Within HSE06 ΔSCF on r²SCAN geometries, a Ga atom (with a share of the trapped electrons; neighbours O at 1.84, 1.91 and 1.95 Å; nearest metal Ga at 2.39 Å; 2.47 Å from the defect) at interstitial H (charge -1; as a hydroxyl; nearest metals Ga at 2.3 Å, Ga at 2.5 Å, Ga at 2.6 Å, Zn at 2.7 Å and Ga at 2.9 Å) in a-GaZnO (Ga:Zn = 5:1) (remark: not checked against measurements; a learned potential made the glass; metals trap two of the electrons; without the cell's charged background, about 0.2 eV higher per unit of positive charge) is found to have a Ga 2p core-level shift (CLS) from the mean Ga binding energy in the pristine film of -0.47 eV.